When PuVCl5 [P21/m, monoclinic] is calculated with r2SCAN+U+rVV10, the zz component of the V electric-field-gradient tensor in its principal axis system is 0.79 ×10²¹ V/m², the asymmetry parameter η of the V EFG tensor is 0.76, the magnitude of e²qQ/h at the V site is 0.993 MHz and the highest nuclear quadrupole resonance frequency of vanadium is 0.200 MHz.